Computed values

crystal & space group & system & theory & remark & result \\
\hline
aqueous-phase Si–N bond breaking by HCl in silicon nitride modeled by the Si(OH)$_3$-NHSiH$_3$ cluster & - & 3 further explicit waters, etchant at 1 mol/L, its parts already together, associative path & ωB97M-V/C-PCM//B3LYP-D4 & this method missed its lab check; the change with temperature is unreliable; ωB97M-V's Si-N barriers are far below those from measured etch rates & lg(k/s⁻¹) per bond from Eyring theory at 80 °C and c(preassociated etchant) = 1 mol/L 5.3 \\
the reaction SiFI3* → SiI3* + F* on Si-terminated NiSi2(111) & - & - & RPBE//rev-vdW-DF2 & the path may rise further; only an estimate, as no saddle converged; the reactant is unbound in this method, so this means little & E$_{TS}$ − E$_{IS}$, with the adsorbed reactant as initial state 0.45 eV \\
gas-phase abstraction Pt(MeCp)(CH3)3 + H → Pt(MeCp)(CH2)(CH3)2 + H2 & - & - & PBE0-D3(BJ)//ωB97X-D3(BJ) & the same calculation in ωB97M-V missed its lab check on activation energies & doublet TS enthalpy relative to isolated reactants (T = 298 K) 13.5 kJ mol⁻¹ \\
WC & P$\bar{6}$m2, #187 & unsupported nanowire of diameter 1.19 nm with its axis along [10$\bar{1}$0], made, 54 atoms per repeat, as W27C27, 300 K, current along the wire & PBEsol on rescaled r2SCAN geometries & not checked against measurements; the k-mesh may miscount a channel & conductance in the ballistic limit 2.77 G₀; area-specific ballistic conductance G$_{bal}$/A 0.194 ×10¹⁵ S/m²; ballistic conductance per area normalized to the bulk value 0.639; relative conductivity σ/σ$_{bulk}$ (constant-τ approximation, same τ for both) 0.127; majority-spin fraction of the ballistic conductance 50 % \\
V_O–2H complex near the interface of a-Al$_2$O$_3$ on a-InGa$_3$Zn$_2$O$_8$ & - & 0.7 Å into the amorphous Al2O3 from interface 1 & TASK & one site in one model; a metastable level in HSE06; the passivant doesn't stay bonded at the defect; includes a wider rearrangement of the stack; an unsure charge correction; the same calculation in HSE06 missed its lab check & E$_t$ − E$_v$ (+4/+2), a-InGa$_3$Zn$_2$O$_8$ 1.83 eV \\
amorphous Al$_2$O$_3$ with 7.2 OH/nm² & - & reaction O-H* + Ru(EtCp)2 → O-Ru(EtCp)* + EtCpH (Ru(EtCp)2 = bis(ethylcyclopentadienyl)ruthenium) at a full inhibitor layer of (dimethylamino)trimethylsilane (bound by SiMe3(NMe2) + H* → SiC3H9* + C2H7N; 2.7 per nm²), 1.11 nm² cell & HSE06-D3(BJ)//r2SCAN+rVV10 & not checked against measurements; one patch of a glass that a learned potential made; the slab has a lower form & reaction energy including product desorption, relative to the separated reactants 1.91 eV \\
interfacial F in the Ir(111)/Ti-TiN(111) coincidence interface (Ti-terminated TiN) & - & one solute atom per 1.02 nm², matched at 16:13 surface cells, rotated by 13.9°, TiN strained by 0.8% and 0.8% & DFT-r2SCAN & not checked against measurements; an idealized interface, with no sites tried inside the TiN; the conductor would break within itself first & fracture-surface segregation energy of a solute from a substitutional site in bulk Ir to the TiN fracture surface, negative if bound -7.32 eV \\
one HCl molecule on freestanding O-doped porous monolayer h-BN (one N and the three adjacent atoms removed, O substituting for the 6 rim atoms) & - & at the transition state for passing through & r2SCAN+rVV10 & - & out-of-plane distance of the mass center from the middle plane of the sheet 0.05 Å; in-plane separation between the molecular center of mass (COM) and the center of the defect 0.11 Å; acute angle between the line from the molecule's Cl to its H and the sheet's normal 64 degrees; Bader net charge Q$_{mol}$ on the molecule -0.01 e; shortest contact distance d$_{min}$ from H in the molecule to O in the sheet 1.79 Å; shortest contact distance d$_{min}$ from Cl in the molecule to O in the sheet 2.62 Å \\
bare TiN(100) & - & reaction Ru(EtCp)(dmpd) → Ru(dmpd)* + EtCp* (Ru(EtCp)(dmpd) = (2,4-dimethylpentadienyl)(ethylcyclopentadienyl)ruthenium) at a full inhibitor layer of acetic acid (bound by AcOH → C2H3O2* + ½ H2; 5.6 per nm²), 1.78 nm² cell, gas at 10 Pa & transition-state theory on optB88-vdW//r2SCAN+rVV10 & not checked against measurements; a surface atom is drawn up, over an unknown barrier; from a constrained structure, not a true saddle; its electronic state is in doubt; with estimated vibrations & log10 of the surface reaction rate constant relative to the adsorbed state, k in s⁻¹, T = 250 °C -49.0 \\
SiO$_2$ (amorphous) & - & reaction Si-O + CH3OH → Si-OCH3 + H-O of one molecule with one Si-O bond, at one 1.63 Å bond picked for a low transition state, with the attacked Si bonded to 4 O, and the leaving O to 2 Si at an angle of 125° to the bond & rev-vdW-DF2 on r2SCAN+rVV10 geometries & barely checked against measurements; a learned potential made the glass; probably about 0.2 eV too low, to judge by coupled cluster on molecules & reaction barrier measured from the free molecule and the empty glass 0.30 eV; E$_{TS}$ − E(lowest state of the molecule beside the bond) 0.47 eV \\
the reaction WBr5* + BH2* → WBr4* + BH2Br* on W(110) & - & - & harmonic transition-state theory on r2SCAN+rVV10//rev-vdW-DF2 & the same calculation in rev-vdW-DF2 missed its lab check on barriers; only an estimate, as no saddle converged & log10 of the site-normalized forward rate constant in s⁻¹ at unit coverages, 200 °C 10.1; log10 of the site-normalized forward rate constant in s⁻¹ at unit coverages, 300 °C 10.7; log10 of the site-normalized forward rate constant in s⁻¹ at unit coverages, 400 °C 11.2; log10 of the site-normalized backward rate constant in s⁻¹ at unit coverages, 300 °C 10.3 \\
gaseous RuBr3 & - & name: ruthenium tribromide & r2SCAN-D4//ωB97X-D3(BJ) & - & electronic energy difference (sextet minus quartet) 0.23 eV; electronic energy difference E(doublet) − E(quartet) 0.55 eV \\
Si(100)-(2×1), with one Br on each dimer atom & - & etch step Br2(g) → Br (held as an anion, near the surface but with no covalent bond to it) + Br (on its neighbour Si and the site's own Si), with the surface's Si-Si (the named bond) parted (the first reaction of Br2 near the Si-Si back bond of (*Si)2SiBr2; once the site has reacted with 1 Br2), 1.18 nm² cell & r2SCAN+rVV10 & includes the strain of a crowded layer; one ligand starts as a bridge to another atom & Br-Br distance at the transition state, a bond that the reaction breaks 2.34 Å; lower bound on the barrier's imaginary frequency along the reaction coordinate at the transition state 55 cm⁻¹ \\
amorphous In-Ga-Zn oxide (In:Ga:Zn = 2:3:1) & - & Ga atom (with a share of the trapped electrons; neighbours O at 1.83, 1.87 and 1.90 Å; nearest metal Ga at 2.59 Å; 1.48 Å from the defect) at an O vacancy (charge 0; the missing O was bonded to 1 In and 2 Ga; nearest metals Ga at 1.5 Å, Ga at 1.5 Å, In at 2.3 Å, Ga at 2.7 Å and Ga at 3.5 Å) & LAK ΔSCF on r2SCAN geometries & not checked against measurements; a learned potential made the glass & Ga 2p chemical shift in binding energy, referenced to the average of all Ga sites in the defect-free film -0.40 eV \\
second intermediate in the aqueous cleavage of the Si-Si bond of Si(AsH2)(SiH3)(OH)-SiH3 (a cluster model of silicon with arsenic) by OH⁻ & - & 3 further explicit waters, etchant at 1 mol/L, associative path; at this point: with the bond broken and a new group on the center & ωB97M-V/SMD//B3LYP-D4 & - & IAO charge on the central Si atom 1.15 e; IAO charge q(Si) of the leaving atom -0.26 e \\
amorphous InGaZnO4 of low density (4.75 g/cm³) & - & O atom (bonded to 2 In and 1 Ga at 1.86 to 2.14 Å), defect-free, quenched sample 7 & r2SCAN with semicore states & such values missed their lab check; a learned potential made the glass & oxygen-17 quadrupolar coupling C_Q 4.60 MHz \\